Calculated properties

compound; symmetry; method; result; observed
Hg3Cd8RuSe12; P1; r²SCAN+rVV10; "density 6.24 g/cm³; decomposition energy ΔE_d (compound minus competing phases) 127 meV per atom; cohesion energy 2.63 eV per atom"; -
Cu8Sn; I4/mmm, no. 139; DFT (r2SCAN); "density 9.19 g/cm³; decomposition energy ΔE_d (compound minus competing phases) 39 meV per atom; cohesion energy 3.79 eV per atom; total density of states (TDOS) at E_F 0.29 per eV per atom"; -
Mn4FeGa; Cmmm, no. 65; DFT (r2SCAN); "density 7.02 g/cm³; decomposition energy ΔE_d (compound minus competing phases) 39 meV per atom; cohesion energy 3.48 eV per atom; total density of states (TDOS) at E_F 0.72 per eV per atom"; -
InAl3Sb4; P-43m, no. 215; r²SCAN+rVV10; "density 4.66 g/cm³; decomposition energy ΔE_d (compound minus competing phases) 6 meV per atom; cohesion energy 3.36 eV per atom"; -
SrCoN; P42/mmc; DFT (r2SCAN); "density 5.26 g/cm³; decomposition energy ΔE_d (compound minus competing phases) 10 meV per atom; cohesion energy 4.35 eV per atom; total density of states (TDOS) at E_F 0.06 per eV per atom"; -
Ru3P2; P-3; DFT (r2SCAN); "density 8.78 g/cm³; cohesion energy 5.69 eV per atom; total density of states (TDOS) at E_F 0.446 per eV per atom"; -
rhombohedral arsenic telluride; -; r²SCAN+D4; density 6.20 g/cm³; As2Te3 (monoclinic, C2/m): density = 6.25 g/cm³
Zn4BeS5; I-4, no. 82; DFT (r2SCAN); "density 3.88 g/cm³; decomposition energy ΔE_d (compound minus competing phases) 9 meV per atom; cohesion energy 3.45 eV per atom"; -